Simulation summary

trigonal WMo$_2$S$_2$Se$_2$Te$_2$ in P3m1, trigonal, P3m1 ordered phase, 4% dissimilar pairs; hybrid DFT (HSE06) (remark: doubtful: it includes the strain energy of another functional's geometry); energy measured from that of the P3m1 ordering with an unlike-pair fraction of 0% -2.066 meV atom⁻¹
W3TaS2Se4Te2 in P3m1, P3m1 order with 4% unlike pairs; HSE06+D3(BJ) (remark: doubtful: it includes the strain energy of another functional's geometry); energy measured from that of the P3m1 ordering with an unlike-pair fraction of 0% -2.700 meV atom⁻¹